crystal & system & functional & remark & initial-state O 1s core-level shift (CLS) from the mean O binding energy in the defect-free film [eV] & initial-state contribution to the O 1s binding energy shift, referenced to the same atom with no defect present [eV] \\
\hline
a-InGaZnO4 cooled at a rate of 270 × 10¹² K/s & O atom (bonded to 1 In, 1 Ga and 2 Zn; 3.63 Å from the defect) at an O vacancy holding two H (charge +2; as one H on metal and a hydroxyl; the missing O was bonded to 2 In and 1 Ga; nearest metals Ga at 1.8 Å, In at 2.4 Å, Zn at 2.9 Å, In at 3.0 Å and In at 3.7 Å) & r2SCAN & not checked against measurements; a learned potential made the glass; without the cell's charged background, about 0.2 eV higher per unit of positive charge; with the core hole its sign may differ & 1.03 & 0.18 \\